First-principles data

monoclinic Ta-Au compound TaAu4 (space group C2/m), neutral H at an interstitial site, 30-atom cell
functional: HISS
density of states within about 0.4 eV of the Fermi level: 0.424 states/eV per atom